First-principles data

Ba-Cd-Bi compound Ba2Cd3Bi4 in No. 64; r²SCAN+rVV10, with independent particles; film's extinction coefficient k at 193 nm: 1.86; film's refractive index n at 193 nm: 0.85
Ti4VN4 (titanium vanadium nitride) in No. 87; r²SCAN, with independent particles; film's extinction coefficient k at 193 nm: 1.77; film's refractive index n at 193 nm: 2.09; thickness for an optical density of 3 at 193 nm: 59 nm
Y-Au-In compound YAuIn in No. 189; r²SCAN, with independent particles; film's extinction coefficient k at 193 nm: 1.77; film's refractive index n at 193 nm: 1.36; thickness for an optical density of 3 at 193 nm: 62 nm
Sb4TeSe2 in No. 166; r²SCAN+D4, with independent particles; film's extinction coefficient k at 193 nm: 1.66; film's refractive index n at 193 nm: 0.98
Ba-Cu-Sn compound BaCu2Sn2 in No. 12; r²SCAN+rVV10, with independent particles; film's extinction coefficient k at 193 nm: 1.89; film's refractive index n at 193 nm: 0.98
dicopper antimonide in No. 129; r²SCAN+rVV10, with independent particles; film's extinction coefficient k at 193 nm: 2.00; film's refractive index n at 193 nm: 1.27; thickness for an optical density of 3 at 193 nm: 55 nm
Nd3In4Ge (neodymium indium germanide) in No. 140; r²SCAN, with independent particles; film's extinction coefficient k at 193 nm: 2.29; film's refractive index n at 193 nm: 0.88; thickness for an optical density of 3 at 193 nm: 50 nm
Y2FeSi2 (yttrium iron silicide) in No. 12; r²SCAN, with independent particles; film's extinction coefficient k at 193 nm: 2.14; film's refractive index n at 193 nm: 1.79; thickness for an optical density of 3 at 193 nm: 50 nm
HfZr2Sb4 in I-42d; r²SCAN+rVV10, with independent particles; film's extinction coefficient k at 193 nm: 2.28; film's refractive index n at 193 nm: 1.49
TbCdGa in P-62m; r²SCAN, with independent particles; film's extinction coefficient k at 193 nm: 2.12; film's refractive index n at 193 nm: 1.09
Ge2Sb2Se5 in P-3m1; r²SCAN+D4 with the gap of HSE06, with independent particles; film's extinction coefficient k at 193 nm: 1.55; film's refractive index n at 193 nm: 0.81
Co5Al4Ge in P4/mmm; r²SCAN, with independent particles; film's extinction coefficient k at 193 nm: 2.44; film's refractive index n at 193 nm: 2.43; thickness for an optical density of 3 at 193 nm: 42 nm
Ba4SrO5 (barium strontium oxide) in No. 87; r²SCAN with the gap of HSE06, with independent particles; film's extinction coefficient k at 193 nm: 0.42; film's refractive index n at 193 nm: 2.27
Ca3Cu2O5 (calcium copper oxide) in No. 71; r²SCAN with the gap of HSE06, with independent particles; film's extinction coefficient k at 193 nm: 0.77; film's refractive index n at 193 nm: 2.15; thickness for an optical density of 3 at 193 nm: 135 nm
Sc7Cl12 (scandium chloride) in No. 148; r²SCAN with the gap of HSE06, with independent particles; film's extinction coefficient k at 193 nm: 0.44; film's refractive index n at 193 nm: 2.19
pilsenite (Bi4Te3) in R-3m; r²SCAN+D4, with independent particles; film's extinction coefficient k at 193 nm: 1.10; film's refractive index n at 193 nm: 1.18
Sc-Pd-Ga compound ScPdGa in No. 62; r²SCAN, with independent particles; film's extinction coefficient k at 193 nm: 1.84; film's refractive index n at 193 nm: 1.19
CaZn2Ge2 (calcium zinc germanide) in No. 139; r²SCAN+rVV10, with independent particles; film's extinction coefficient k at 193 nm: 2.34; film's refractive index n at 193 nm: 0.89
Co-Al compound Co5Al3 in No. 123; r²SCAN, with independent particles; film's extinction coefficient k at 193 nm: 1.92; film's refractive index n at 193 nm: 2.14; thickness for an optical density of 3 at 193 nm: 55 nm
BaAu3Cd2 in Cmcm; r²SCAN, with independent particles; film's extinction coefficient k at 193 nm: 1.28; film's refractive index n at 193 nm: 0.98
BiNiSe (bismuth nickel selenide) in No. 216; r²SCAN+rVV10, with independent particles; film's extinction coefficient k at 193 nm: 1.80; film's refractive index n at 193 nm: 1.19
Sc-Ir compound Sc3Ir2 in No. 164; r²SCAN, with independent particles; film's extinction coefficient k at 193 nm: 2.36; film's refractive index n at 193 nm: 1.23
Fe-Ir-Al compound FeIr4Al5 in No. 123; r²SCAN, with independent particles; film's extinction coefficient k at 193 nm: 1.35; film's refractive index n at 193 nm: 2.33
LiSb2Te4 in No. 166; r²SCAN+rVV10, with independent particles; film's extinction coefficient k at 193 nm: 1.28; film's refractive index n at 193 nm: 0.93
Sc2O (scandium oxide) in No. 227; r²SCAN, with independent particles; film's extinction coefficient k at 193 nm: 1.26; film's refractive index n at 193 nm: 1.17
NaNi2Ge (sodium nickel germanide) in No. 194; r²SCAN, with independent particles; film's extinction coefficient k at 193 nm: 1.25; film's refractive index n at 193 nm: 1.60
Co-Pt compound Co24Pt5 in No. 217; r²SCAN, with independent particles; film's extinction coefficient k at 193 nm: 1.64; film's refractive index n at 193 nm: 1.15
Cu3Mo2O9 (copper molybdenum oxide) in No. 62; r²SCAN+U with the gap of HSE06, with independent particles; film's extinction coefficient k at 193 nm: 1.01; film's refractive index n at 193 nm: 2.41
Al5Se8 in F-43m; r²SCAN+rVV10, with independent particles; film's extinction coefficient k at 193 nm: 2.31; film's refractive index n at 193 nm: 2.57
Ag2HgGeTe3S in No. 8; r²SCAN+rVV10 with the gap of HSE06, with independent particles; film's extinction coefficient k at 193 nm: 1.96; film's refractive index n at 193 nm: 1.85
SrZn4Ge2 (strontium zinc germanide) in No. 65; r²SCAN, with independent particles; film's extinction coefficient k at 193 nm: 2.06; film's refractive index n at 193 nm: 0.50
PrAlGeH in No. 129; r²SCAN, with independent particles; film's extinction coefficient k at 193 nm: 2.21; film's refractive index n at 193 nm: 0.81